Simulation summary

tetragonal (P42/nmc) ZrO2 with Ce on 12.5% of the cation sites, clamped to the polar phase's (111) plane at +2% biaxial strain, in its own lowest orientation, one quasi-random Zr28Ce4O64 cell | r²SCAN+rVV10 (remark: the tetragonal cell is distorted, and is tetragonal only on average) | half the trace of the in-plane stress tensor (tensile positive) 3.0 GPa